Calculated properties

transition-state theory on ωB97M-V//r2SCAN+rVV10 gives the reaction O-H* + HfCl4 → O-HfCl3* + HCl at a full inhibitor layer of benzenethiol (bound by PhSH + OH* → C6H5S* + H2O; 4.2 per nm²), less one molecule per cell, on a-HfO2 with a surface OH coverage of 6.7 per nm² (10 Pa gas pressure, 1.19 nm² cell) (remark: not checked against measurements; a higher saddle may lie on the way; no saddle was found; one patch of a glass that a learned potential made; the products lie above the transition state; with estimated vibrations) a lg(r_net / s⁻¹) per site, competing pathways excluded, T = 150 °C of -6.2, a lg(r_net / s⁻¹) per site, competing pathways excluded, T = 250 °C of -2.1 and a lg(r_net / s⁻¹) per site, competing pathways excluded, T = 350 °C of -1.2.